Calculated properties

With rev-vdW-DF2, we obtain for the reaction Ru(MeCp)2* → Ru(MeCp)* + (MeCp)* on Ru(0001) precovered with 7.5 O per nm² (surface cell area 1.59 nm²) (remark: DFT didn't follow the whole path) a Ru-C bond length in the transition state (breaking bond) of 2.15 Å, a magnitude of the TS imaginary frequency with the slab atoms held fixed of 102 cm⁻¹, a net adsorbate charge at the transition state from Bader analysis of 0.64 e and a ZPE correction to Ea,fwd of -0.03 eV.